First-principles data

## Ba4Pd3Cu [Pmm2, no. 25]
r2SCAN results
states at the Fermi level: 0.44 per eV per atom

## Pd8Zn2S [Immm, no. 71]
r2SCAN results
volume: 14.8 Å³/atom

## Tl2InVCl6 [P-1]
r2SCAN+U+rVV10 results
volume: 27.6 Å³/atom

## TlMgPO4·6H2O [Pmn21]
r2SCAN+rVV10 results
electrons per atom (filled shells, P 3p): 1.1
band centre from the valence band top (filled shells, P 3p): -4.38 eV
electrons per atom (filled shells, O 2p): 5.1
band centre from the valence band top (filled shells, O 2p): -3.17 eV

## TiCrFeAl [F-43m, no. 216]
r2SCAN results
electrons per atom (filled shells, Ti 3d): 3.0
band centre from the valence band top (filled shells, Ti 3d): -1.88 eV
electrons per atom (filled shells, Cr 3d): 5.1
band centre from the valence band top (filled shells, Cr 3d): -2.34 eV
electrons per atom (filled shells, Fe 3d): 7.0
band centre from the valence band top (filled shells, Fe 3d): -1.49 eV

## (AsCl3)3(Cl2) [Cm, no. 8]
r2SCAN+rVV10 shifted to the HSE06 gap results
onset of direct absorption at 1 per μm: 3.87 eV
calculated onset above band gap: 0.03 eV
onset of direct absorption at 10 per μm: 5.47 eV
direct absorption at 589 nm: 0.00 per μm
efficiency of an ideal solar cell 0.5 μm thick by direct absorption: 0.1 %

## K3Sr2MoO6 [C2/m, no. 12]
r2SCAN+U results
energy above hull: 37 meV/atom
density: 4.14 g/cm³

## La2Y4Sn3O2 [I4/mmm, no. 139]
r2SCAN results
nearest neighbours (Y–O): 2.36 Å
nearest neighbours (La–O): 2.67 Å
nearest neighbours (Y–Sn): 3.14 Å

## LaAg5Te4 [Immm, no. 71]
r2SCAN+rVV10 results
remark: elastically unstable
elastic constant (C44): 6.5 GPa
elastic constant (C55): 0.8 GPa
elastic constant (C66): -6.8 GPa

## Tl6ICl5 [C2/m]
r2SCAN+SOC results
r2SCAN gap with the coupling: 2.16 eV

## Mg6AgIn2 [C2/m, no. 12]
r2SCAN results
interband ε2 (3 eV): 5.0
interband ε2 (5 eV): 1.1

## Na2Gd2MgSi4O12F2 [P21/c, no. 14]
HSE06 results
calculated least direct gap: 6.91 eV